Simulation summary

- WMoN2 in P-6m2, on the lattice of TaMoN2: DFT (PBE) density of states within about 0.2 eV of the Fermi energy 0.601 states/eV per atom